Simulation summary

Li₃VS₄ (lithium vanadium sulfide) (P4̄3m) by r2SCAN meta-GGA (remark: without LO-TO splitting) -> highest zone-center phonon 528 cm-1
B₃Ca₄LiN₆ (Im3̄m) by r2SCAN meta-GGA (remark: without LO-TO splitting) -> highest zone-center phonon 1762 cm-1
AsO₃Sb (P2₁) by r²SCAN+rVV10 (remark: without LO-TO splitting) -> highest zone-center phonon 780 cm-1
BaO₆PbSi₂ (Fm3̄m) by HSE06 hybrid DFT (remark: without LO-TO splitting) -> highest zone-center phonon 737 cm-1
LiCuMgS₂ (lithium copper magnesium sulfide) (P3m1) by r2SCAN meta-GGA (remark: without LO-TO splitting) -> highest zone-center phonon 379 cm-1
Br₂CaCl₄ (P2/m) by r2SCAN meta-GGA (remark: without LO-TO splitting) -> highest zone-center phonon 289 cm-1
InCl (indium chloride) (P6₃mc) by r2SCAN meta-GGA (remark: without LO-TO splitting) -> highest zone-center phonon 231 cm-1
hexagonal La₂O₂S (P3̄m1) by HSE06 hybrid DFT (remark: without LO-TO splitting) -> highest zone-center phonon 413 cm-1
Li2HPO4 (Pmn21) by r2SCAN meta-GGA (remark: without LO-TO splitting) -> highest zone-center phonon 3492 cm-1
HgZn2S3 (Cmc21) by r²SCAN+rVV10 (remark: without LO-TO splitting) -> highest zone-center phonon 336 cm-1
Li₂CuAs (lithium copper arsenide) (F4̄3m) by r²SCAN+rVV10 (remark: without LO-TO splitting) -> highest zone-center phonon 407 cm-1
Tl2AgCuS2 (P21/c) by r2SCAN meta-GGA (remark: without LO-TO splitting) -> highest zone-center phonon 387 cm-1
BrO₅ScZr₂ (P2₁/m) by r²SCAN+D4 (remark: without LO-TO splitting) -> highest zone-center phonon 732 cm-1
NaO₄Y (Fddd) by HSE06 hybrid DFT (remark: without LO-TO splitting) -> highest zone-center phonon 976 cm-1
YZn₃P₃ (yttrium zinc phosphide) (R3m) by r2SCAN meta-GGA (remark: without LO-TO splitting) -> highest zone-center phonon 353 cm-1
CsRb₂LuF₆ (cesium rubidium lutetium fluoride) (P2₁/c) by r2SCAN meta-GGA (remark: without LO-TO splitting) -> highest zone-center phonon 472 cm-1